Simulation summary

Q: What does r2SCAN give for Ba12 Cu5 In1 in Immm?
A: The μ_0M_s is 0.008 T and the spin polarization at EF is -6 %.